First-principles data

At the r²SCAN level, rhombohedral iron aluminum germanide (FeAlGe2) (R-3m) shows a volume of 16.9 Å³/atom. At the r2SCAN+rVV10 level, the (112) surface of monoclinic titanium manganese nickel silicide (Ti2MnNiSi2) (P21/m) shows a work function of 4.61 eV. At the r2SCAN+rVV10 level, triclinic rhodium vanadium sulfide (RhVS4) (P1) shows a volume of 16.7 Å³/atom. Experiment gives LaF3 (P-3c1) a cohesive energy of 6.13 eV per atom (heats of formation). Experiment gives LaF3 (hexagonal, P-3c1) a density of 5.94 g/cm³. According to r²SCAN, trigonal lanthanum fluoride (LaF3) (P-3m1) has a density of 4.56 g/cm³, an energy above competing phases of 99 meV/atom and a cohesive energy of 6.05 eV/atom. At the HSE06 level, orthorhombic MoCaO3 shows a calculated band gap of 1.32 eV. According to r2SCAN+rVV10, the (20-1) surface of C2SO4F4 (P21/c) has a surface energy of 0.12 J/m2. According to r²SCAN, orthorhombic Au5B3O12 (Pccm) (without spin polarization) has a formation energy of -0.95 eV/atom. At the r²SCAN level, cubic indium tungsten oxide (InWO3) (Pn-3) shows a volume of 14.4 Å³/atom.